{"formula": "4H-carborundum", "case": "complex formed by Al replacing Si and Sc replacing Si, 4H polytype, charge -1, spin 1/2, on the hexagonal site of Si and the quasi-cubic site of Si, about Cs symmetry, nucleus: Si with 4 C at 1.87 to 1.89 Å, 4.5 Å from the atom with the most spin, mean of 2 alike", "xc": "HSE06 hybrid DFT", "remark": "the isotropic part lacks core polarization", "isotropic ²⁹Si hyperfine coupling a [MHz]": -7.13, "axial ²⁹Si hyperfine coupling b (A∥ = a + 2b) [MHz]": -2.09}
{"formula": "cubic yttrium sesquioxide", "sg": "Ia-3", "case": "complex formed by Ge replacing Y and an O vacancy, charge +3, on the Y site with 6 O at 2.25 to 2.33 Å, atom: O with 1 Ge at 1.81 Å and 3 Y at 2.37 to 2.72 Å, 1.8 Å from the defect", "xc": "HSE06 ΔSCF on r²SCAN geometries", "remark": "such values missed their lab check", "core-level O 1s binding-energy shift (relative to the perfect crystal) [eV]": 1.95}
{"formula": "monoclinic HfO2", "sg": "P21/c", "case": "Al on Hf's site next to Sn on Hf's site, charge 0, spin 1/2, about C1 symmetry, nucleus: Al with 6 O at 1.85 to 2.11 Å, part of the defect, 2.11 Å from the atom with the most spin", "xc": "HSE06 hybrid DFT", "remark": "a lower, rearranged state exists", "quadrupole coupling eQVzz/h of ²⁷Al [MHz]": 6.47, "field-gradient asymmetry η": 0.48, "net spin on the atom (in its Voronoi cell) [electrons]": -0.007, "net s spin on the atom (in its PAW sphere) [electrons]": -0.002, "net p spin on the atom (in its PAW sphere) [electrons]": -0.003, "net d spin on the atom (in its PAW sphere) [electrons]": -0.001}
{"formula": "amorphous In-Ga-Zn oxide (In:Ga:Zn = 1:4:1)", "case": "Ga atom (neighbours O at 1.83, 1.83, 1.86 and 1.87 Å; nearest metal In at 2.97 Å; 3.98 Å from the defect) at an O vacancy holding one H (charge 0; as H on metal; the missing O was bonded to 1 In and 2 Ga; nearest metals Ga at 1.7 Å, In at 2.2 Å, Ga at 2.9 Å, Ga at 3.2 Å and Ga at 3.6 Å)", "xc": "r2SCAN meta-GGA", "remark": "not checked against measurements; a learned potential made the glass; it may ionize in a larger cell; this method's Ga and In couplings were 30 to 70% too small in two measured radicals; the isotropic part lacks core polarization; this form is never the stable one in HSE06", "isotropic ⁶⁹Ga hyperfine coupling [MHz]": 127, "principal ⁶⁹Ga hyperfine value (smallest in size) [MHz]": 124, "principal ⁶⁹Ga hyperfine value (middle in size) [MHz]": 124, "principal ⁶⁹Ga hyperfine value (largest in size) [MHz]": 132}
{"formula": "bond cleavage in CH3OH* yielding CH3O* and H* on the (110) facet of Mo after preadsorption of 2.3 C5H4Et per nm²", "case": "cell cross-section 1.75 nm^2", "xc": "optB88-vdW//rev-vdW-DF2", "remark": "the same calculation in rev-vdW-DF2 missed its lab check on clean surfaces' barriers; it binds differently on the clean surface; the clean surface's cell may differ in width", "energy of the transition state less that on the clean surface, both relative to the gas [eV]": 0.46}
{"formula": "hydroxylated α-cristobalite SiO2(101) (single silanols, 4.9 OH/nm²)", "case": "band of the O-H stretch of weakly hydrogen-bonded OH bonded to Si (the higher in wavenumber of 2 such; 2 modes per cell) at the reacting site after the step Sn-O-H* + HfCl4 → Sn-O-HfCl3* + HCl (earlier: SnCl4 binds at O-H and loses Cl as HCl, then H2O replaces the grafted group's Cl with OH, releasing HCl (three times)), supercell cross-section 1.6 nm²", "xc": "rev-vdW-DF2", "remark": "such values missed their lab check in r2SCAN+rVV10; the product may have lower forms", "harmonic wavenumber (intensity-weighted mean) [cm-1]": 3614}
{"formula": "InSb (F-43m) with Al on 3.12% of the In sites (4.5×10²⁰ cm⁻³)", "case": "periodic array of neutral dopants, at the undoped r2SCAN+rVV10 lattice, no spin-orbit coupling", "xc": "TASK on r²SCAN geometries", "remark": "not checked against measurements", "band velocity relative to the undoped band's (corrected for the array's band folding, conduction band, at the level that one electron per dopant would reach)": 0.99, "spectral weight kept by the unfolded band (conduction band, at the level that one electron per dopant would reach) [%]": 99, "share of the band on Al (conduction band, at the level that one electron per dopant would reach) [%]": 0.8, "share of the band on the replaced atom before doping (conduction band, at the level that one electron per dopant would reach) [%]": 1.5}
{"formula": "single O vacancy in the near-interface region of an amorphous Al2O3/(-201)-oriented β-Ga2O3 structure", "case": "5.0 Å into the amorphous Al2O3 from interface 1, total charge +2, reaction: H in the O vacancy + H on a nearby anion → the vacancy + H2", "xc": "HSE06 + transition-state theory with a kT/h prefactor", "remark": "one path at one site in one model; not checked against measurements", "log10 of the zero-point-corrected forward rate per second (at 125 °C)": 10.0, "log10 of the zero-point-corrected forward rate per second (at 400 °C)": 11.4, "log10 of the zero-point-corrected reverse rate per second (at 125 °C)": -3.2, "log10 of the zero-point-corrected reverse rate per second (at 400 °C)": 3.6}
{"formula": "iridium (Ir)", "sg": "Fm-3m", "case": "random distribution of As on the Ir sublattice, 12.0 for every 100 atomic sites of the perfect crystal", "xc": "r²SCAN on PBEsol geometries", "density of states at the Fermi level [states/(eV atom)]": 0.88}
{"formula": "amorphous indium zinc oxide with an atomic In:Zn ratio of 2:1", "case": "O atom (of a hydroxyl; neighbours In at 2.25 Å (which has 5 O), In at 2.29 Å (6 O), In at 2.32 Å (6 O); H at 0.971 Å; 0.97 Å from the defect) at interstitial H (charge +1; as a hydroxyl; nearest metals Zn at 2.4 Å, In at 2.6 Å, Zn at 2.8 Å, In at 2.9 Å and In at 2.9 Å)", "xc": "r²SCAN ΔSCF", "remark": "a learned potential made the glass; without the cell's charged background, about 0.2 eV higher per unit of positive charge", "core-level O 1s binding-energy shift (relative to its element's mean in the defect-free film) [eV]": 1.50}
{"formula": "gaseous AsO2", "case": "name: arsenic dioxide", "xc": "binary-encounter-Bethe (BEB) theory on G0W0 levels//ωB97X-D3(BJ)", "remark": "not checked against measurements", "electron energy at the peak of the ionization cross section [eV]": 86}
{"formula": "product complex of the gas-phase ligand exchange GeH4 + Al(N(CH3)2)3 → GeH3N(CH3)2 + AlH(N(CH3)2)2", "case": "2S+1 = 1", "xc": "ωB97X-D3(BJ)", "Al-H distance (bond that the reaction forms) [Å]": 1.60, "Al-H Mayer bond order (bond that the reaction forms)": 1.00}
{"formula": "GaAl3P4", "sg": "P-43m", "case": "Zn on Al's site, an ordered alloy", "xc": "DD-RSH-CAM", "remark": "not converged with the cell's size; this method missed its lab check on levels", "emission width at 300 K (electron capture at charge 0) [eV]": 0.30}
{"formula": "Ge(110) bearing one H per top Ge atom, following adsorption of 2.9 HCl per nm²", "case": "removal of one surface atom as GeCl2(g), 1.36 nm^2 surface supercell", "xc": "r²SCAN+rVV10", "remark": "not checked against measurements; a rebuilt layer, which a real surface needn't reach; an upper bound", "removal energy (at the easiest site found, with any ligands taken from the surface) [eV]": 1.15}
{"formula": "periclase (magnesium monoxide)", "case": "complex formed by Sc replacing Mg and Sc replacing Mg, charge 0, spin 1, about D2h symmetry, nucleus: Sc with 6 O at 2.17 to 2.25 Å, part of the defect and with the most spin, mean of 2 alike", "xc": "PBEsol on HSE06 geometries", "remark": "not checked against measurements; the sign means little, as η is near 1", "quadrupole coupling eQVzz/h of ⁴⁵Sc [MHz]": 4.97}
{"formula": "CoSi2 film grown by thermal ALD from sequential CoH(PF3)4 and SiH4 exposures, in that order, on Co/Si-terminated CoSi2(110)", "case": "doses: 10 Pa for 2 s then 100 Pa for 10 s, with 5 s purges", "xc": "a mean-field microkinetic model on optB88-vdW//rev-vdW-DF2 (worse than guessing on published processes)", "remark": "this model missed its lab check; growth from the precursor alone may be false; some by-products' volatility is assumed; no growth of CoSi2, with solid SiP favoured; that may be false, as this functional puts deposition too far uphill; not yet steady", "net Co growth per cycle (300 °C) [atoms/nm²]": 0.0086, "net Si growth per cycle (300 °C) [atoms/nm²]": 0.017}